Calculated properties

[DFT (PBEsol)] titanium iridium oxide TiIrO₄ (space group Cmmm), neutral O vacancy (V_{O}) (next to 1 Ir and 2 Ti), cell size N_atoms = 24: average outward displacement of the defect's nearest neighbors = -0.041 Å, maximum host-atom displacement = 0.517 Å
[DFT (PBE)] B₅N₂P₂As (space group Cm), neutral As vacancy (V_{As}), cell size N_atoms = 40: average outward displacement of the defect's nearest neighbors = -0.070 Å, maximum host-atom displacement = 0.481 Å
[PET-OMat-S+D3(BJ) (machine-learned potential)] NaBaBi intermetallic (space group P6̄2m), (101̄0) surface plane, 14.8 Å thin film: surface energy = 0.61 J/m^2
[DFT (PBEsol)] Zr₂As₃Se (space group P4mm), neutral H at an interstitial site (Hᵢ), cell size N_atoms = 24: DOS near EF (about ±0.4 eV) = 0.251 states/eV per atom
[DFT (PBEsol)] W₂PN₃ (space group Cm): orientationally averaged effective hole mass (harmonic average) = 0.494 m0, G_Hill = 162.9 GPa, Hill Young's modulus EH = 413.7 GPa, maximum zone-centre vibrational frequency of the computational cell = 1046 cm-1, excess enthalpy over a mechanical mixture of P6̄m2 WN₂ and P6̄m2 WP₂ = 134.4 meV atom⁻¹, Poisson's ratio (Voigt–Reuss–Hill average) = 0.270
[r2SCAN+D3(BJ)-ATM] indium gallium aluminum arsenide InGaAlAs₃ (space group Cm): theoretical widest band gap in the vicinity of the Fermi level = 1.086 eV, theoretical E_gap (HOMO-LUMO) = 1.086 eV
[DFT (PBE)] rhombohedral BiFeO₃ (space group R3c), neutral Fe vacancy (V_{Fe}), relative to the pure elements, supercell of 30 atoms (remark: doubtful): ΔEf = 2.72 eV
[DFT (PBE)] titanium germanide TiGe (space group P6₃/mmc), (0001) surface plane, 7.6 Å thin film: surface energy = 1.19 J/m^2
[DFT (PBE)] ordered Sn₀.₂₅Si₀.₂₅Ge₀.₅ (space group R3m), (112̄0) surface plane, hydrogen-terminated film, 6.2 Å thick: EA = 3.39 eV
[DFT (PBE)] ordered Cd₀.₆₂₅Hg₀.₃₇₅S₀.₁₂₅Se₀.₁₂₅Te₀.₇₅ (space group P1): heat of formation = -0.35 eV/atom
[MACE-MPA-0 (machine-learned potential)] tantalum niobium silicide Ta₂NbSi₆ (space group C222): bulk modulus B0 = 247 GPa
[SevenNet-0 (machine-learned potential)] Nb₂CO (space group P6̄m2): bulk modulus B0 = 243 GPa
[DFT (r2SCAN)] scandium gallium nitride Sc₂GaN₃ (space group Cmc2₁), (100) surface plane, 5.4 Å thin film: ionization potential (IP) = 3.27 eV
[DFT (r2SCAN)] Cd5STe4 (space group Cm), Bi substituting for Te (site 1 of 4), 1 in 12: substitution energy = 2.09 eV
[DFT (PBE)] titanium vanadium silicide TiVSi₄ (space group F222): DOS near EF (about ±0.4 eV) = 0.365 states/eV per atom
[DFT (PBE)] rock-salt AgBr (space group Fm3̄m): lattice parameter along the a axis = 5.841 Å, ρ_calc = 6.259 g/cm^3, average distance from each atom to its closest neighbor = 2.920 Å, avg. distance from Br to its 6 NNs = 2.920 Å [observed: a = 5.77 Å (fcc), density 6.473 g/cm³ (bromyrite, 298 K)]
[DFT (PBEsol)] NaZnAs (space group P4/nmm), (100) surface, 10.3 Å film: EA = 3.52 eV
[r2SCAN+D3(BJ)] ordered In₀.₄Ga₀.₆As (space group R3m), (112̄0) surface plane, 6.2 Å thin film (remark: doubtful: it includes the strain energy of another functional's geometry): surface energy = 0.77 J/m^2
[DFT (PBEsol)] Zn₃S₂Se (space group Imm2), (100) surface plane, 7.6 Å thin film: ionization potential (IP) = 5.98 eV
[DFT (PBEsol)] lithium zinc chloride Li₆ZnCl₈ (space group Fm3̄m), neutral Cu at an interstitial site (Cuᵢ), cell size N_atoms = 30 (remark: doubtful): total spin moment per cell = 0.111 μ_B, maximum local spin moment = 0.044 μ_B
[DFT-LDA] Sn2S3Se (space group Cm), sheet, 2 layers (remark: doubtful): ionization potential (IP) = 6.65 eV
[DFT (PBE)] Ti₂NbCN₂ (space group Amm2), neutral Nb vacancy (V_{Nb}) (next to 2 C and 4 N), cell size N_atoms = 24: DOS near EF (about ±0.4 eV) = 0.354 states/eV per atom
[DFT (r2SCAN)] ordered CoGe₀.₂₅Si₀.₇₅ (space group R3), Zn-for-Co substitution (Zn_{Co}) (next to 6 Co, 1 Ge and 6 Si), site fraction 1/16 (remark: doubtful: the moment doesn't fit the electron count, so bands are partly filled on this k-mesh): theoretical E_gap (HOMO-LUMO) = 0.000 eV
[PBE0@PBE] LiZnP (space group F-43m), (110) surface, 10.2 Å film: ionization potential (IP) = 5.04 eV
[r2SCAN+rVV10] HfZr₇C₃N₅ (space group Cm): DOS near EF (about ±0.4 eV) = 0.256 states/eV per atom
[r2SCAN+rVV10] ordered MoS₀.₅Se₁.₅ (space group C2/m), 2D sheet, 1-layer-thick film (remark: doubtful: it includes the strain energy of another functional's geometry): heat of formation = -0.75 eV/atom
[PBE0@PBE] Mg5Se2Te3 (space group C2/m), (100) surface, 13.7 Å film: ionization potential (IP) = 6.05 eV
[SevenNet-l3i5 (machine-learned potential)] Cu₂ScN₂I (space group I4̄m2): heat of formation = -0.25 eV/atom
[DFT (PBE)] YMn₆Sn₂Si₂Ge₂ (space group P6/mmm): DOS near EF (about ±0.4 eV) = 0.560 states/eV per atom, degree of spin polarisation around EF = 1.12 %, maximum local spin moment = 2.120 μ_B, excess enthalpy over a mechanical mixture of P6/mmm YMn₆Sn₄Ge₂ and P6/mmm YMn₆Si₄Ge₂ = 66.13 meV atom⁻¹
[PBE+D3(BJ)] gallium aluminum oxide GaAlO₃ (space group R3c), (112̄0) surface plane, 9.8 Å thin film (remark: doubtful: it includes the strain energy of another functional's geometry): surface energy = 2.08 J/m^2
[PET-OMAD-S (machine-learned potential)] vacancy-ordered double perovskite Cs₂TeBr₆: heat of formation = -1.23 eV/atom
[DFT (PBE)] ordered Si₀.₇₅Ge₀.₂₅O₂ (space group Cmmm), Ga-for-Si substitution (Ga_{Si}) (site 2 of 2), site fraction 1/6: substitution energy = 4.23 eV